DFT results

| Compound | Symmetry | Functional | DOS at EF [per eV per atom] |
|---|---|---|---|
| Bi2Ni3S2 | R-3m | DFT-r2SCAN | 0.41 |
| Pd3MgSc4 | P4/mmm | DFT-r2SCAN | 0.65 |
| In4AuRhSr2 | Amm2 | DFT-r2SCAN | 0.43 |
| La2AuSn | Amm2 | DFT-r2SCAN | 0.80 |